First-principles data

r2SCAN meta-GGA run on V₃W₃Cr [P-1] finished: resistivity times mean free path along worst axis = 11.3 ×10⁻¹⁶ Ω m²
r2SCAN meta-GGA run on La₃ZnGe₃ [Imm2] finished: resistivity times mean free path along worst axis = 296 ×10⁻¹⁶ Ω m²
r2SCAN meta-GGA run on Ba₂MgAu₄In₃ [P-4m2] finished: resistivity times mean free path along worst axis = 20.2 ×10⁻¹⁶ Ω m²
r2SCAN meta-GGA run on Mg₆ZnGa₅ [Cmmm] finished: resistivity times mean free path along worst axis = 9.08 ×10⁻¹⁶ Ω m²